DFT results

H-covered Si(001)-2×1, reaction SiH4(g) + H* → SiH3* + H2(g) (exchange with a surface group; the two bonds swap partners) at a surface Ge atom next to Si, 2.36 nm² cell
functional: rev-vdW-DF2//r2SCAN+rVV10
remark: not checked against measurements
E$_{a}$ from the adsorbed state: 2.28 eV
ΔE$_{TS}$ with reactants at infinite separation as reference: 2.09 eV
activation energy of the reverse reaction starting from the adsorbed products: 2.45 eV
E$_{a}$,overall incl. desorption (largest energy increase from any state to a later one): 2.28 eV

Si at the coincidence interface of W(001) with TiN(001), one solute atom per 0.80 nm², matched at 8:9 surface cells, rotated by 45°, TiN strained by -0.2% and -0.2%
functional: RPBE
remark: the same calculation in r2SCAN missed its lab check; an idealized interface, with no sites tried inside the TiN
free-surface minus interface segregation energy per solute atom (Rice-Wang, negative = embrittling), with the solute on the TiN fracture surface: 2.14 eV

amorphous In-Ga-Zn oxide (In:Ga:Zn = 1:4:1), Ga atom (with a share of the trapped electrons; neighbours O at 1.84, 1.85 and 1.97 Å; nearest metal Ga at 2.46 Å; 1.34 Å from the defect) at an O vacancy (charge 0; the missing O was bonded to 1 In and 2 Ga; nearest metals Ga at 1.3 Å, Ga at 1.6 Å, In at 2.2 Å, In at 3.4 Å and Ga at 3.4 Å)
functional: HSE06 on r2SCAN geometries
remark: such values missed their lab check; a learned potential made the glass
C_Q(⁷¹Ga): 28.8 MHz
EFG tensor asymmetry: 0.52

splitting of surface-bound NH$_{3}$ into surface-bound NH$_{2}$ and one hydrogen adatom on the molybdenum/silicon-terminated (110) face of tetragonal MoSi$_{2}$
functional: rev-vdW-DF2
TS N···H distance (bond cleavage): 1.62 Å
magnitude of the imaginary frequency at the transition state in the rigid-slab approximation: 1036 cm^-1
transition-state net Bader charge of the adsorbate: -0.53 e
ΔE$_{ZPE}$‡ for the forward reaction: -0.24 eV

binding of the H$_{2}$PO$_{4}$⁻ anion to [Sr(H$_{2}$O)$_{9}$]²⁺ yielding [Sr(H$_{2}$PO$_{4}$)(H$_{2}$O)$_{7}$]⁺ + 2 H$_{2}$O in water, ligand, in any protonation state: phosphate
functional: PBE0-D3(BJ)/SMD//B3LYP-D4 with 12 explicit outer waters
remark: the same calculation in ωB97M-V/SMD missed its lab check; the method's mean absolute error on like measurements is 2.2 log units
log K for binding at 25 °C: 1.1

the gas-phase dissociative electron attachment e⁻ + GaH3(NCMe) → GaH2(NCMe) + H⁻, NCMe: acetonitrile
functional: PBE0-D3(BJ)//ωB97X-D3(BJ)
remark: not checked against measurements
thermochemical threshold at 0 K: 2.75 eV

gas-phase reaction TiCpCl3 → TiCpCl2 + Cl
functional: r2SCAN-D4//PBE0-D3(BJ)
remark: not checked against measurements
reaction enthalpy Δ$_{r}$H at T = 298 K: 375.9 kJ/mol

unsupported (011) nanosheet comprising 8 cationic layers of orthorhombic Pca21-HfO$_{2}$, polar axis c, with 4 H2O taken up on each face per 37 Å² cell
functional: r2SCAN+rVV10
remark: not checked against measurements
interlayer spacing between cation layers 1 and 2 (numbered from the positively polarized surface): 1.618 Å
interlayer spacing between cation layers 2 and 3 (numbered from the positively polarized surface): 1.848 Å
interlayer spacing between cation layers 3 and 4 (numbered from the positively polarized surface): 1.783 Å
interlayer spacing between cation layers 4 and 5 (numbered from the positively polarized surface): 1.802 Å
interlayer spacing between cation layers 5 and 6 (numbered from the positively polarized surface): 1.787 Å
interlayer spacing between cation layers 6 and 7 (numbered from the positively polarized surface): 1.766 Å

4H-SiC in P63mc, Mo on C's site, 4H polytype, hexagonal (h) C site, neutral, Mo relaxed off the site, like an interstitial beside a vacancy
functional: HSE06 hybrid DFT
remark: from a small supercell, whose images affect the defect strongly
closest Mo···Si contact distance among Si atoms adjacent to Mo or to its site before relaxation: 2.18 Å
radial force constant for the shortest Mo–Si contact (counting Si atoms neighbouring Mo or its unrelaxed site): 21.9 eV/Å²
molybdenum–silicon separation (2nd–3rd closest Si atoms neighbouring Mo or its initial position): 2.21 Å
Mo–Si stretching force constant for the 2nd to 3rd nearest Si atoms among the neighbors of Mo and of its initial site: 17.6 eV/Å²
Mo–C distance for the 2 nearest C atoms among the neighbors of Mo and of its initial site: 2.34 Å
longitudinal force constant between Mo and each of the 2 nearest C atoms neighboring it or its starting site: 7.0 eV/Å²

amorphous phase of In-Ga-Zn-O with 3:1:1 cation stoichiometry, O atom (neighbours In at 2.10 Å (which has 4 O), In at 2.24 Å (6 O), In at 2.44 Å (6 O), In at 2.46 Å (6 O); 3.37 Å from the defect) at an O vacancy (charge +1; the missing O was bonded to 4 In; nearest metals In at 2.1 Å, In at 2.2 Å, In at 2.6 Å, In at 2.6 Å and In at 3.7 Å)
functional: LAK on r2SCAN geometries
remark: not checked against measurements; a learned potential made the glass; the structure isn't a minimum in HSE06; it may ionize in a larger cell; this form is never the stable one in HSE06
¹⁷O isotropic hfcc: -39.9 MHz
¹⁷O HFC tensor principal value of least magnitude: -30.3 MHz
principal ¹⁷O hyperfine coupling constant of intermediate magnitude: -30.5 MHz
principal ¹⁷O HFCC (largest in magnitude): -58.8 MHz

gas-phase reaction B(OtBu)3 + NH3 → B(NH2)(OtBu)2 + tBuOH
functional: transition-state theory on r2SCAN-D4//PBE0-D3(BJ)
remark: not checked against measurements; the barrier from the reactants' complex may be much higher
decadic logarithm of the rate per molecule (s⁻¹) at T = 200 °C with 100 Pa of the co-reactant: -9.9
decadic logarithm of the rate per molecule (s⁻¹) at T = 300 °C with 100 Pa of the co-reactant: -7.7
decadic logarithm of the rate per molecule (s⁻¹) at T = 400 °C with 100 Pa of the co-reactant: -6.2

methylated amorphous SiO2 (a model of SiOCH), with 2.8 Si-CH3 and 1.4 OH per nm², reaction OH* + BuCCH → C6H9* + H2O (BuCCH = 1-hexyne), 1.45 nm² cell
functional: r2SCAN+rVV10
remark: this method missed its lab check on barriers; one patch of a glass that a learned potential made; the slab may have a lower form
activation barrier relative to the adsorbed state: 2.40 eV
ΔE‡ relative to the separated reactants: 1.63 eV

pristine AlN(10-10), surface N atom (bonded to 3 Al, and to Si of the adsorbate; level with the adsorbate-free surface's top heavy atom) beside reacted SiH4 (split into SiH3 (on N) and H (on Al)), coverage 1.08 per nm²
functional: PBEsol ΔSCF on r2SCAN+rVV10 geometries
remark: its lab check passed, but had no case like this; other products may be lower
nitrogen 1s ionisation energy referred to the adsorbate-free surface's vacuum level after calibration against a single measured line: 402.31 eV
ΔE$_{B}$(N 1s) relative to the substrate line: 0.95 eV

H/O/TiN(111) with a full O layer on the next-layer N sites and an H:O ratio of 1:3, H sitting on O, reaction O-H* + AlMe2(OiPr) → O-AlMe2* + iPrOH (AlMe2(OiPr) = isopropoxodimethylaluminium), 0.93 nm² cell
functional: RPBE//r2SCAN+rVV10
remark: not checked against measurements
ΔE$_{r}$ for forming the adsorbed products from the non-interacting reactants: -0.92 eV
energy of the separated products relative to the separated reactants: 0.11 eV
reaction energy from the separated reactants to the separated products, with the surface annealed: -0.19 eV
energy required to desorb the gaseous product: 1.03 eV

InGaZnO$_{4}$ (amorphous, low density, 4.75 g/cm³), In atom (neighbours O at 2.10, 2.14, 2.19 and 2.37 Å; nearest metal In at 3.06 Å; 2.04 Å from the defect) with the most spin in its sphere at an O vacancy (charge +1; the missing O was bonded to 3 In; nearest metals In at 2.0 Å, In at 2.3 Å, In at 2.4 Å, Ga at 3.3 Å and Ga at 3.7 Å)
functional: HSE06 on r2SCAN geometries
remark: a learned potential made the glass; this form is never the stable one in HSE06
site-projected s spin magnetisation (PAW sphere): 0.144 electrons
p-projected spin density integrated over the atomic PAW sphere: 0.058 electrons
n$_{d}$↑ − n$_{d}$↓ in the atom's PAW sphere: 0.008 electrons

pristine RuAl(110), S atom (bonded to H and C, and to 2 Ru of the surface) of intact adsorbed MeSH, coverage 1.00 per nm²
functional: RPBE ΔSCF on r2SCAN+rVV10 geometries
remark: its lab check passed, but had no case like this; at best metastable, as a reacted form is lower
binding energy of the S 2p3/2 photoemission line (zero at the Fermi level, calibrated using one measured line): 164.19 eV